According to r2SCAN+rVV10, a Sn-on-S substitution in stibnite antimony trisulfide (4c site, 3-fold coordinated by antimony, average site–Sb distance 2.75 Å) has a distance from the Sn atom to its nearest neighbour, S (charge +6) of 2.46 Å, a displacement of the Sn atom from the lattice site (charge +6) of 0.75 Å, a distance from the Sn atom to its nearest neighbour, S (charge +4) of 2.55 Å, a displacement of the Sn atom from the lattice site (charge +4) of 1.55 Å, a distance from the Sn atom to its nearest neighbour, S (charge +2) of 2.50 Å and a displacement of the Sn atom from the lattice site (charge +2) of 1.40 Å.